compound	system	theory	remark	mean ICOHP for F-Ti pairs where the added F binds to 1 Ti [eV]	ICOBI-derived mean bond order of F–Ti bonds formed by added F having 1 Ti in the first coordination shell
initially clean TiN(100) after adsorption of 8.4 F atoms per nm²	0.71 nm^2 surface supercell	r²SCAN+rVV10	from a provisional projection	-6.66	0.98
HF-covered rutile TiO₂(110) (2.6 HF/nm², initially bare)	1.15 nm^2 surface supercell	r²SCAN+rVV10	a rebuilt layer, which a real surface needn't reach; from a provisional projection; sensitive to the slab's thickness	-5.72	0.82